Simulation summary

Formula; Symmetry; Method; Result
BLiPt3; No. 189; DFT (r2SCAN); "5d-projected local density of states at the Fermi level per eV per platinum atom 0.39; 2p-projected local density of states at the Fermi level per eV per boron atom 0.17"
BaLa2Se4; No. 122; r2SCAN+rVV10; "average Bader charge of Ba 1.39 e; average Bader charge of La 1.84 e; average Bader charge of Se -1.27 e"
Br8Pu3Tl; No. 166; r2SCAN+U; "electron occupation of the 6s subshell per thallium atom 2.0; mean energy of the filled thallium 6s states measured from the Fermi level -6.15 eV; electron occupation of the 6p subshell per thallium atom 0.7; electron occupation of the 6d subshell per plutonium atom 1.4; electron occupation of the 5f subshell per plutonium atom 5.7; mean energy of the filled plutonium 5f states measured from the Fermi level -1.07 eV"
C24H24N6O8S2Zn; P-1; r2SCAN+rVV10 shifted to the HSE06 gap; "refractive index n along b* at 589 nm 1.64; n (λ = 589 nm, E at 22° to a) 1.90; principal refractive index at 589 nm (axis inclined 32° to c) 2.65"
Rh5W; No. 38; DFT (r2SCAN); "ε1 at 633 nm -11; imaginary part of the dielectric function at 633 nm 43"
Ce2Fe12Co5; R-3m; DFT (r2SCAN); "distance between nearest cobalt atoms 2.30 Å; NN Fe–Co separation 2.42 Å; NN Ce–Fe separation 3.02 Å"
AlN7O2RaSi5; No. 1; DFT (r2SCAN); volume 12 A^3/atom
double perovskite InO6OsSr2; -; DFT (r2SCAN); elastic tensor component C46 0.6 GPa
CsNi2Se3; No. 164; r2SCAN+rVV10; volume 25 A^3/atom
In2Pt9Zr; No. 123; DFT (r2SCAN); "principal component of the electric field gradient at the zirconium site -0.59 ×10²¹ V/m²; zirconium electric field gradient (EFG) asymmetry parameter 0.00; abs(CQ) for Zr 2.53 MHz; highest ν_NQR(Zr) 0.758 MHz; principal component of the electric field gradient at the indium site 0.72 ×10²¹ V/m²; indium electric field gradient (EFG) asymmetry parameter 0.00"
GaI6K5; No. 12; r2SCAN+rVV10; "average Bader charge of K 0.82 e; average Bader charge of Ga 0.59 e; average Bader charge of I -0.78 e"
Co3Pt3Ti2; No. 47; DFT (r2SCAN); "elastic tensor component C11 351 GPa; elastic tensor component C12 163 GPa; elastic tensor component C13 144 GPa; elastic tensor component C22 332 GPa; elastic tensor component C23 177 GPa; elastic tensor component C33 289 GPa"